Calculated properties

[HSE] NdHfSbO6 [P312] (remark: 4f levels left out): calculated energy band gap = 5.24 eV